We ran r²SCAN on an ultrathin sheet of hafnium zirconium vanadium sulfide (HfZrVS6) and found that its maximum local spin moment is 1.160 Bohr magnetons. When a (010)-oriented surface of potassium gold cobalt oxide (K2AuCoO4) (Amm2, no. 38) (4.4-Å-thick slab) is calculated with r2SCAN+rVV10 (remark: doubtful: it includes the strain energy of another functional's geometry), the surface energy σ is 0.27 J m⁻². When yttrium neptunium antimonide (YNpSb2) (P4/mmm, no. 123) is calculated with PET-OMat-S (machine-learned potential), the B_0 is 56 GPa. When an ultrathin sheet of PdGeS3 (Cmc2_1, no. 36) (3-layer stack) is calculated with rev-vdW-DF2, the cleavage energy E_cl is 0.28 J m⁻². We ran PBEsol on a neutral Si vacancy (next to 4 Co, 2 Ge and 2 Ni) in Co2Ni2GeSi3 (Pm, no. 6) (32-atom supercell, elemental reference states) and found that its formation energy is 3.29 eV. When a neutral Bi vacancy in calcium bismuth arsenide (Ca2BiAs) (P4/mmm, no. 123) (32-atom supercell, elemental reference states) is calculated with r2SCAN+rVV10, the formation energy is 1.23 eV. When a neutral Cu-on-Rh antisite in MgRhCu2 (P4/mmm) (32-atom cell, from the pure elements) is calculated with PET-MAD-S 1.6 (machine-learned potential), the formation energy is 0.47 eV. We ran r²SCAN on a (110)-oriented surface of SrMg4 intermetallic (I4/m, no. 87) (10.2-Å-thick slab) and found that its surface energy σ is 0.70 J m⁻². When substitutional In on the Ga site in Ba2GaBi5 intermetallic (I4mm, no. 107) (1 out of 4) is calculated with SG4 (remark: doubtful), the density of states N(E) averaged over approximately E_F ± 0.4 eV is 0.489 states/eV per atom. We ran r²SCAN on BiSb3SeTe5 (Imm2, no. 44) (remark: doubtful: the cell and its end members may not have kept one structure) and found that its enthalpy of mixing ΔH_mix from the Imm2 end members Sb4SeTe5 and Bi4SeTe5 is -2.540 meV atom⁻¹. When substitutional As on the Te site (site 2 of 2) in Ge6SSe3Te2 (P1, no. 1) (1 out of 8) is calculated with PBEsol, the lattice parameter a is 4.060 Å, the length of lattice vector b is 7.882 Å, the c-axis lattice parameter is 8.871 Å, the average of the 6 shortest interatomic distances from the doping site is 2.730 Å and the change in cell volume per atom is -1.447 %. When substitutional W on the Al site (4-fold site) in rhombohedral aluminum carbide (1 out of 28) is calculated with r²SCAN, the total spin moment per cell is 1 Bohr magnetons and the maximum local spin moment is 0.456 Bohr magnetons.